Simulation summary

monoclinic ordered Ge0.5Sn2.5N4 in Pm was studied in HSE06@PBE, where its theoretical VBM–CBM gap equals 1.43 eV.